Crystal, Symmetry, Case, Theory, Remark, Result
MgZnF2, "R-3m, rhombohedral", -, r2SCAN, -, cell length a 2.957 Å; ρ 3.294 g cm⁻³; mean nearest-neighbour distance 2.213 Å
Zr3NbCu2, "P4/mmm, tetragonal", "tungsten substitutional on niobium, 1 in 4", PBEsol, -, substitution energy E_sub 0.0 eV
Cu2GaAlO4, "P-3m1, trigonal", "magnesium substitutional on copper, 12.5% Mg", r2SCAN, -, largest local magnetic moment (spin contribution) 0.078 μ_B
Ti3Ir2NiAl3, "P-62m, hexagonal", "tin substitutional on aluminum, 1 in 9", PET-MAD-S 1.6 (machine-learned potential), -, substitution energy E_sub 0.7 eV
Co5NiAl6, "P2/m, monoclinic", "indium substitutional on aluminum (site 3 of 3), 1 in 18", r2SCAN+rVV10, -, density of states N(E) averaged over approximately EF ± 0.4 eV 0.523 states/eV per atom
RaMn2O3, "C2/m, monoclinic", "neutral fluorine interstitial defect, 36-atom cell, from the pure elements", r2SCAN+rVV10, doubtful: it includes the strain energy of another functional's geometry, energy of formation -3.1 eV
Mg3MoO6, "R-3, rhombohedral", "neutral magnesium self-interstitial, 40-atom cell", DD-RSH-CAM, doubtful, calculated maximum bandgap in the neighbourhood of the Fermi energy 3.092 eV
MgTlO6I, "P312, trigonal", "(11-20) surface plane, 5.2 Å film", r2SCAN, -, VBM depth below vacuum 7.6 eV
Y5GeTe4, -, "thin (001)-oriented layer, about 9 Å thick, with Lu for the outermost Y", PBEsol, -, density of states N(E) averaged over approximately EF ± 0.2 eV 0.440 states/eV per atom
Cu3SbSe4, I-42m, "Ru substituting for Sb, 1 in 4", r2SCAN+SOC, doubtful: it includes the strain energy of another functional's geometry, substitution energy E_sub 0.4 eV
Mg7Au2In, "I4/mmm, tetragonal", "neutral magnesium vacancy defect (2-fold site), 50-atom cell, from the pure elements", PET-OMat-S (machine-learned potential), doubtful: a label or description may not fit the structure that was computed, energy of formation 1.0 eV
Ti4NbC4, "I4/m, tetragonal", "boron substitutional on carbon, 1 in 16", HISS, -, density of states N(E) averaged over approximately EF ± 0.4 eV 0.279 states/eV per atom
Mg2Al3B10, P6/mmm, -, SCAN+rVV10, doubtful: it includes the strain energy of another functional's geometry, heat of formation -0.2 eV/atom
CsHO, "Pnma, orthorhombic", "(100) surface plane, 11.0 Å film", LDA, -, CBM depth below vacuum 1.1 eV
MgScInS4, "Imma, orthorhombic", "chromium substitutional on scandium, 1 in 4", r2SCAN+rVV10, -, total magnetization of the cell 3 μ_B; largest local magnetic moment (spin contribution) 3.009 μ_B
MnAlF5, "Cmcm, orthorhombic", "gallium substitutional on aluminum, 1 in 6", HSE06, -, substitution energy E_sub 3.9 eV
inverse perovskite Sr3GeO, "Pnma, orthorhombic", "(100) surface plane, 10.6 Å film", HISS+SOC, -, VBM depth below vacuum 2.0 eV
Na3Sr2CaSb2Bi, "Amm2, orthorhombic", "neutral bismuth vacancy defect, 36-atom cell", HSE06, "doubtful: the step to a band edge, which was taken from another method's bands, may not hold here", calculated maximum bandgap in the neighbourhood of the Fermi energy 0.239 eV; calculated energy of the lowest unoccupied state relative to the highest occupied state 0.000 eV
NaH4O2I, P-1, "Te substituting for I, 1 in 6", MS0, -, total magnetization of the cell 1 μ_B; largest local magnetic moment (spin contribution) 0.432 μ_B
Mg2Zn2S3Te, "Cm, monoclinic", -, HSE06, -, cell length a 13.40 Å; unit cell dimension b 4.034 Å; unit-cell parameter c 7.068 Å; ρ 3.561 g cm⁻³; mean nearest-neighbour distance 2.423 Å; angle between the a and c axes of the conventional cell 100.3 deg
CaMnRuSi2, "I-4m2, tetragonal", -, r2SCAN, -, density of states N(E) averaged over approximately EF ± 0.2 eV 0.420 states/eV per atom; spin polarization near EF -11.85 %; largest local magnetic moment (spin contribution) 3.160 μ_B
CaScSe2, "P4/nmm, tetragonal", "(100) surface plane, 6.0 Å film", r2SCAN, -, mean nearest-neighbour distance 2.732 Å; slab thickness between the outermost nuclei 4.302 Å; minimum interatomic distance 2.588 Å
ZnHg2Se2Te, "P1, triclinic", -, PBEsol, -, calculated band gap Eg 0.0 eV
Ti3Ru2Cu, P4/mmm, -, PET-OMAD-S (machine-learned potential), -, bulk modulus B0 172 GPa
La2Zn2In, "P4/mbm, tetragonal", "neutral lanthanum on the indium site, 30-atom cell, from the pure elements", r2SCAN, -, energy of formation 1.6 eV
Pt5S4Se3Te3, P3m1, "neutral Se-on-Pt antisite (site 1 of 5), 45-atom cell, from the pure elements", rVV10, -, energy of formation 1.5 eV
Pd2AuSn4, "R-3m, rhombohedral", "(10-11) surface plane, 7.5 Å film", r2SCAN, -, mean nearest-neighbour distance 2.701 Å; slab thickness between the outermost nuclei 5.598 Å; minimum interatomic distance 2.644 Å
SbAlTe3, "P2_1/m, monoclinic", "(010) surface plane, 6.1 Å film", HSE12s, -, calculated band gap Eg 1.4 eV
Sc4TiAs5, -, "thin (100)-oriented layer, about 8 Å thick ({310} on the underlying cubic axes), with Hf for the outermost Sc", HSE06, -, calculated band gap Eg 0.0 eV
Fe3Al5, "P4/mmm, tetragonal", -, MEAM (force field), -, volume 13 A^3/atom
Hf12ZrAl3, "P4/mmm, tetragonal", "neutral hafnium vacancy defect (site 4 of 5), 32-atom cell, from the pure elements", SCAN+rVV10, doubtful: it includes the strain energy of another functional's geometry, energy of formation 2.6 eV
TaRh6Pt5, "Cmmm, orthorhombic", "silver substitutional on platinum (site 2 of 3), 1 in 15", vdW-DF-C09, doubtful: it includes the strain energy of another functional's geometry, substitution energy E_sub 1.3 eV